MgSe4Y2 (space group C2/m)
functional: r²SCAN+rVV10
bulk modulus B: 49 GPa

Tl2O (space group P-3m1)
functional: r²SCAN+rVV10
bulk modulus B: 29 GPa

GeNiTi (space group Pnma)
functional: r²SCAN
bulk modulus B: 172 GPa

B2CrZr2 (space group P4/mbm)
functional: r²SCAN
bulk modulus B: 167 GPa

Fe8Nb3Sc (space group P-3m1)
functional: r²SCAN
bulk modulus B: 155 GPa

FeGa2Ge (space group P42/mnm)
functional: r²SCAN
bulk modulus B: 110 GPa

Li4O5Se (space group I4/m)
functional: r²SCAN
bulk modulus B: 79 GPa

C3Mg2Mn2 (space group C2/m)
functional: r²SCAN
bulk modulus B: 125 GPa

BaNdO6V2 (space group P4/mmm)
functional: r²SCAN
bulk modulus B: 194 GPa

Al2K3Mn5O16Ti (space group P1)
functional: r²SCAN+rVV10
bulk modulus B: 78 GPa

Al7Co2Fe5 (space group Cmmm)
functional: r²SCAN
bulk modulus B: 147 GPa

Be4CoNi3 (space group Cmmm)
functional: r²SCAN
bulk modulus B: 204 GPa

Ge8Li19RhSc4 (space group F-43m), spin-unpolarized
functional: r²SCAN
bulk modulus B: 50 GPa

GaMn6Nb4Zn (space group P-3m1)
functional: r²SCAN
bulk modulus B: 114 GPa

Ac2O2Se (space group P63/mmc)
functional: r²SCAN+rVV10
bulk modulus B: 92 GPa

Ba3O15Ta4Tc (space group P4/mbm)
functional: r²SCAN
bulk modulus B: 185 GPa